Computed values

Compound	System	Functional	Remark	Adsorption energy of the intact molecule, negative when bound [eV]
methylated amorphous SiO2 (a model of SiOCH), with 2.8 Si-CH3 and 1.4 OH per nm²	tricarbonyl(trimethylenemethane)ruthenium adsorbed on a full inhibitor layer of butylphosphonic acid (bound by BuPO3H2 + OH* → PC4H10O3* + H2O; 0.7 per nm²), 1.45 nm² cell	HSE06-D3(BJ)//r2SCAN+rVV10	not checked against measurements; one patch of a glass that a learned potential made; the slab may have a lower form	-0.66